First-principles data

With HSE, we obtain for Ti_Si–Mg_Si in 4H-SiC (4H polytype, charge 0, spin 1, on the quasi-cubic site of Si and the quasi-cubic site of Si, about C1 symmetry, nucleus: Ti with 4 C at 1.91 to 2.03 Å, part of the defect, 4.98 Å from the atom with the most spin) (remark: transition-metal guests' couplings missed their lab check; the ground state is unsure; the orbital term is left out, and may be large) a ⁴⁷Ti anisotropic hyperfine coupling b (A∥ = a + 2b) of 0.22 MHz.

Calculations on La on Al's site next to interstitial H in α-Al2O3 in R-3c (charge 0, spin 1/2, about C1 symmetry, nucleus: O with 3 Al at 1.82 to 1.94 Å, 1 H at 1.97 Å and 1 La at 2.15 Å, 1.97 Å from the atom with the most spin) with HSE (remark: this charge is never the stable one) yield a ¹⁷O principal hyperfine coupling constant (smallest in magnitude) of -42.2 MHz, an intermediate-magnitude principal value of the ¹⁷O hyperfine tensor of -42.3 MHz, a ¹⁷O HFC principal value Aii (greatest in magnitude) of -68.0 MHz and a core-polarization contribution to the ¹⁷O isotropic hyperfine coupling constant of 5.95 MHz.

Calculations on Rh(hfac)(CO)2* → Rh(CF3C(O)CC(CF3)O)(CO)2* + H* on Rh(111) + 11.4 Al/nm² (1.57 nm² cell, hfac: hexafluoroacetylacetonate) with r²SCAN+rVV10//rev-vdW-DF2 (remark: the same calculation in rev-vdW-DF2 missed its lab check on clean surfaces' barriers; the surface itself rearranges; it may split as it lands; the layer has a lower arrangement that the search missed; the layer rearranges into a higher form than its reference, and a lower one may exist; the search may have missed a lower arrangement of the layer; the slab's lower magnetic state isn't used) yield an activation energy from the adsorbed reactant of 2.28 eV.

Calculations on the etch step (*O)2Si(OH)2 + HCl(g) + H2O(g) → (*O)2SiCl(OH) + H2O(g) + H2O(g) (HCl replacing OH, with H2O as the proton's relay) on SiO2(0001) (α-quartz) with a surface hydroxyl density of 9.7 nm⁻² in the form of geminal silanols (1.44 nm² slab cell) with HSE06-D3(BJ)//r²SCAN+rVV10 (remark: r2SCAN+rVV10 missed its lab check on barriers; a higher saddle may lie on the way; the saddle covers only a later part of the step; the saddle covers only part of the step) yield an Ea,rev (from the adsorbed products) of 0.53 eV.

With r²SCAN, we obtain for N_O in A-La2O3 (μ_tot(q = 0) = 1 μB, μ_tot(q = -1) = 0 μB) a ΔQ (0/-1) of 2.66 amu^½ Å and a max. atomic displacement, 0/-1 of 0.08 Å.

Calculations on an In atom (bonded to 5 O; 3.95 Å from the defect) at an O vacancy holding one H (charge +1; as H on metal; the missing O was bonded to 1 In and 3 Zn; nearest metals Zn at 2.0 Å, In at 2.2 Å, Zn at 2.3 Å, In at 3.0 Å and Zn at 3.1 Å) in amorphous indium zinc oxide with an atomic In:Zn ratio of 1:1 with HSE06 on r²SCAN geometries (remark: such values missed their lab check, which had only other elements; a learned potential made the glass; includes a lasting rearrangement of the glass) yield a ¹¹⁵In quadrupolar coupling constant C_Q of 169 MHz.

Calculations on Pt randomly substituted for Ni in NiSi2 in #225 (concentration 9% on the nickel sublattice, 2.9 per 100 sites overall) with r²SCAN on PBEsol geometries yield an approximate relative contribution of nickel to the PDOS at EF of 62 %, an approximate relative contribution of silicon to the PDOS at EF of 35 % and an approximate relative contribution of platinum to the PDOS at EF of 3 %.

Calculations on the etch step F2(g) → F (on a further Si and a further Ge) + F (on a further Si), with the surface's Si-Ge parted (the first reaction of F2 near the Si-Ge dimer bond of (*GeF)(*Si)2SiF) on Si0.5Ge0.5(100)(2×1) with two F per dimer (one on each atom) (near the site: one Ge that starts bonded to F at 1.75, Si at 2.40, Si at 2.47 and Ge at 2.44 Å, 1.22 nm² cell) with r²SCAN+rVV10 (remark: this method missed its lab check on barriers; another bond may react more easily; one random arrangement of the alloy) yield an E_act (adsorbed reactants → TS) of 0.06 eV, a ΔETS vs. isolated reactants of -0.20 eV, an energy barrier for the reverse reaction of 5.44 eV and an effective barrier (largest energy rise from an earlier to a later state along the pathway) of 0.06 eV.

Calculations on antiparallel bilayer CdI2-type ZnBr2 on GaSe, AbbA BaC stacking (stacking order: bottom → top, anions: uppercase, in-plane lattices: strained to match) with optB86b-vdW (remark: not checked against measurements) yield a potential step (top vacuum minus bottom vacuum) of 69.2 mV, a rigid-layer shear (C) mode frequency of 12.9 cm-1 and a rigid-layer compressional mode frequency of 27.0 cm-1.

With transition-state theory on rev-vdW-DF2//r²SCAN+rVV10, we obtain for the reaction N-SiH2Cl* + NH3 + NH3 → N-SiH2(NH2)* + NH3·HCl (co-reactant's ligand exchange; following N-H* + SiH2Cl2 → N-SiH2Cl* + HCl; the grafted Si is bonded to one NH of the surface) on β-Si3N4(0001) surface with 6.0 NH2/nm² and 6.0 NH/nm² (in-plane supercell area 1.50 nm²) (remark: r2SCAN+rVV10 missed its lab check on barriers; the products lie above the transition state) a log10 of the rate constant in s⁻¹ from the adsorbed state at 100 °C of 6.8, a log10 of the rate constant in s⁻¹ from the adsorbed state at 200 °C of 7.9, a log10 of the rate constant in s⁻¹ from the adsorbed state at 300 °C of 8.7 and a log10 of the rate constant in s⁻¹ from the adsorbed state at 400 °C of 9.2.

With r²SCAN on r²SCAN+rVV10 geometries, we obtain for a surface Cu atom (bonded to 8 Cu, and to S of the adsorbate; 0.1 Å above the adsorbate-free surface's top heavy atom; one of 2 alike) beside intact adsorbed EtSH on clean Cu(100) (adsorption density 0.99 nm⁻²) an atoms-in-molecules (AIM) charge on Cu in the ground state of 0.10 e, a net Bader charge of the core-ionized copper atom, core-hole charge included of 0.58 e and a range of initial-state Cu 2p3/2 core-level shifts among like atoms (max − min) of 0.06 eV.

Calculations on an O vacancy with added H and OH near the interface of SiO2 on Si(001) (model 3) (0.3 Å from interface 1 on the Si side) with r²SCAN (remark: one site in one model; this method missed its lab check) yield an equilibrium Si-H bond length, charge state 0 of 1.514 Å, a harmonic Si–H stretching wavenumber in charge state 0 of 2003 cm-1, an anharmonic ν̃(Si–H) stretch, charge state 0 of 1920 cm-1, a harmonic Si-D stretch wavenumber at charge state 0 of 1441 cm-1 and an anharmonic Si-D stretch wavenumber at charge state 0 of 1398 cm-1.

Calculations on the formation of Hacac* and Mo(acac)* from Mo(acac)2* and H* on Mo(111) (Hacac: acetylacetone (enol), acac: acetylacetonate) with RPBE//rev-vdW-DF2 (remark: a much lower path may exist; only an estimate, as no saddle converged) yield an activation barrier with respect to the separately adsorbed reactants of 4.44 eV.

Calculations on an O atom (neighbours Ga at 1.88 Å (which has 5 O), Zn at 1.97 Å (4 O), Zn at 1.98 Å (3 O), Zn at 1.98 Å (3 O); 2.61 Å from the defect) at an O vacancy (charge 0; the missing O was bonded to 1 Ga and 2 Zn; nearest metals Ga at 1.5 Å, Zn at 1.5 Å, Zn at 2.1 Å, Ga at 3.2 Å and Zn at 3.4 Å) in amorphous Ga-Zn oxide (Ga:Zn = 1:2) (1 eV broadening, energy scale calibrated to ZnO's measured peak) with r²SCAN with half a core hole (remark: not checked against measurements; a learned potential made the glass) yield an O K-edge peak absorption cross section (single peak) of 1.71 Mb.

Calculations on Sn_Zn in ordered Mg0.125Zn0.875Se in #216 (chemically ordered alloy, 4b position with a first shell of 4 Se at a mean radius of 2.47 Å, each μ fixed at its elemental-phase value) with rev-vdW-DF2 with HSE06 band edges (remark: not checked against measurements) yield a defect formation energy E^f for a mid-gap Fermi level of 1.72 eV and a most stable charge state with the Fermi level at midgap of 1 e.

Calculations on the second intermediate in the aqueous oxidation of the Si-P bond of Si(OH)3-PH2 (a cluster model of phosphorus-doped silicon) by HO2⁻ (3 further explicit waters, etchant at 1 mol/L, multistep oxidation; at this point: with the bond broken and a new group on the center) with ωB97M-V/SMD//B3LYP-D4 yield a net atomic charge of the silicon centre from intrinsic atomic orbitals of 1.94 e and a charge of the departing P atom in the intrinsic atomic orbital basis of -0.64 e.